{"formula": "neutral Ru atom interacting with a neutral Sn atom in vacuum", "case": "lowest potential curve found, separated-atom asymptote set to zero", "xc": "scalar-relativistic r2SCAN", "remark": "not checked against measurements", "interatomic potential at 1.4 Å [eV]": 43.39, "interatomic potential at 1.5 Å [eV]": 27.48, "interatomic potential at 1.6 Å [eV]": 16.99, "interatomic potential at 1.8 Å [eV]": 4.738, "interatomic potential at 2 Å [eV]": -0.461, "interatomic potential at 2.2 Å [eV]": -2.397}
{"formula": "AlN(0001) with θ(NH₂) = 0.75 and θ(NH₃) = 0.25 per top-layer Al atom", "case": "reaction N-H* + MoO2Cl2 → N-MoO2Cl* + HCl, 1.00 nm² supercell", "xc": "ωB97M-V//r2SCAN+rVV10", "remark": "r2SCAN+rVV10 missed its lab check on barriers; a higher saddle may lie on the way; a lower path may exist; includes a surface proton's move; other bonds change too; the polar slab has an unscreened field; the saddle may be that of another motion", "energy barrier with respect to the adsorbed state [eV]": 0.63}
{"formula": "dissociative attachment process e + GaBr₃ → Br⁻ + GaBr₂ in the gas phase", "xc": "B2GP-PLYP-D3(BJ)//ωB97X-D3(BJ)", "remark": "not checked against measurements", "thermodynamic energy threshold E_thr at 0 K [eV]": 0.25}
{"formula": "amorphous In-Ga-Zn oxide (In:Ga:Zn = 4:1:1)", "case": "H atom (neighbours Zn at 1.73 Å (which has 4 O); nearest O at 2.21 and 2.54 Å) at interstitial H (charge 0; as H on metal; nearest metals Zn at 1.7 Å, In at 2.7 Å, In at 2.7 Å, In at 2.8 Å and In at 3.0 Å)", "xc": "DFT-r2SCAN", "remark": "a learned potential made the glass; this form is never the stable one in HSE06", "s contribution to the local spin moment in the PAW sphere [electrons]": 0.219}
{"formula": "Ir-Al compound Ir₂Al₉", "sg": "#14", "case": "r2SCAN-relaxed structure, a < b < c", "xc": "DFT-HSE06", "ρ·λ (constant-MFP model, with ρ taken as 3/Tr σ) [×10⁻¹⁶ Ω m²]": 31.1}
{"formula": "(101) surface of α-cristobalite SiO₂ with a single-silanol density of 4.9 nm⁻²", "case": "etch step (*O)Si(OH)3 + HCOOH(g) → *OH + Si(OCHO)(OH)3(g) (HCOOH breaking the last Si-O back bond; once the site has reacted with 2 H2O), 1.63 nm² surface cell", "xc": "r2SCAN+rVV10", "vibrational zero-point correction to ΔE‡ with respect to the pre-reaction adsorption complex [eV]": 0.02, "ZPE correction to E_TS (referenced to the separated reactants) [eV]": 0.08, "change in zero-point energy upon adsorption, before reaction [eV]": 0.06, "zero-point energy correction to the reaction energy from separated reactants to separated products [eV]": -0.08}
{"formula": "electron-attachment-induced fragmentation of vapor-phase GaH₃(PH₃) into GaH₂(PH₃)⁻ and neutral H", "xc": "CCSD(T)//ωB97X-D3(BJ)", "remark": "not checked against measurements", "thermodynamic energy threshold E_thr at 0 K [eV]": 2.46}
{"formula": "amorphous In-Ga-Zn-O (In:Ga:Zn = 1:3:2)", "case": "O atom (bonded to 2 Ga and 1 Zn; 3.46 Å from the defect) at interstitial H (charge -1; as H on metal; nearest metals Zn at 1.8 Å, In at 1.8 Å, Ga at 2.6 Å, Zn at 2.9 Å and Zn at 3.0 Å)", "xc": "LAK on r2SCAN geometries", "remark": "such values missed their lab check; a learned potential made the glass; usually not the lowest form at this charge", "¹⁷O quadrupolar coupling constant C_Q [MHz]": -4.50}
{"formula": "extra K atom in organosilicate glass (SiCOH) with one methyl group to each Si", "case": "defect charge +1, ensemble average over cells", "xc": "DFT-r2SCAN", "remark": "the glass is a bond-switching model", "Bader charge of K at the highest-energy point of the migration path [e]": 0.90, "saddle-point net spin moment for migration [Bohr magnetons]": 0, "distance from K to its nearest atom at the transition state of migration [angstrom]": 2.49, "strain energy of the amorphous host at the migration saddle point [eV]": 0.60}
{"formula": "gas-phase reaction Sr(C5Me5)2 + H2O → Sr(C5Me5)(OH) + C5Me5H", "xc": "ωB97M(2)//PBE0-D3(BJ)", "remark": "not checked against measurements; the saddle lies below the separated products; the reactants first form a complex; the barrier from the reactants' complex may be much higher", "enthalpy of activation at 298 K (one step, relative to separated reactants) [kJ mol⁻¹]": -7.3}
{"formula": "porous organosilicate glass (SiCOH) with two methyl groups to three Si (modelled as Si27C18O45H54)", "case": "one Xe atom", "xc": "rev-vdW-DF2 on r2SCAN+rVV10 geometries", "remark": "not checked against measurements; the glass is a bond-switching model", "solution energy E_sol at the lowest-energy site (gas-phase reference, negative = bound, median over 5 simulation cells) [eV]": -0.26}
{"formula": "wurtzite ZnO doped with 75% Mg on the cation sites", "case": "relaxed lattice parameters and positions (zero stress), one Mg₃₆Zn₁₂O₄₈ SQS, no configurational averaging", "xc": "r2SCAN+rVV10", "Q_Bader(Mg), mean [e]": 1.73, "Q_Bader(Zn), mean [e]": 1.26, "Q_Bader(O), mean [e]": -1.61}
{"formula": "elemental tantalum", "sg": "#229", "case": "point defect Cr_Ta", "xc": "RPBE + defect scattering theory", "remark": "it's magnetic in only some functionals", "Δρ_0/c in the dilute limit [μΩ cm per at.%]": 0.509}
{"formula": "boron nitride", "sg": "#216", "case": "1/6[112̄](111) slip, glide set, 3% compressive strain normal to the slip plane, including the work done against the constant normal stress", "xc": "LDA on r2SCAN geometries", "remark": "not checked against measurements", "unstable SFE with out-of-plane relaxation only [mJ/m²]": 4056, "generalized stacking fault energy (GSFE) at the end of the slip path, relaxed only normal to the fault plane [mJ/m²]": 328}
{"formula": "O₂Si≡Si• centre near the SiO₂/Si(111) interface", "case": "1.4 Å into the amorphous SiO2 from interface 1, total charge 0, reaction: Si• + NH3 → Si-NH2 + H", "xc": "HISS", "remark": "one path at one site in one model; the released atom ends up bonded, not free; an end point may not be fully relaxed; more than one step, with one saddle converged; the path dips below its end; not checked against measurements", "reverse reaction barrier [eV]": 1.08}
{"formula": "SiON wet-etch step in which HF cleaves the Si-O bond of the model cluster Si(NH₂)(OH)₂-OSiH₃ in water", "case": "with 3 extra explicit water molecules and 1 M etchant, via an associative route", "xc": "ωB97M-V/C-PCM//B3LYP-D4", "remark": "this method missed its lab check; probably overstates the barrier, as another protonated group would leave first", "Δ‡G at 25 °C (greatest increase from the reactants or any preceding local minimum) [kJ mol⁻¹]": 79.5, "base-10 logarithm of the per-bond Eyring rate in s⁻¹ at 25 °C and an etchant concentration of 1 mol L⁻¹": -1.1}